First-principles data

Calculations on the gas-phase reaction BMe2I → BMe2 + I with PBE0-D3(BJ) yield a B-L bond length in the reactant (L = leaving ligand, bound through I) of 2.156 Å, a Wiberg-Mayer bond order to the leaving group (total) of 1.20, an inverse compliance constant of the breaking bond of 191 N/m, a q_Bader(LG), reactant (LG = leaving group) of -0.41 e and an electronic dissociation energy to unrelaxed fragments of 391 kJ mol⁻¹.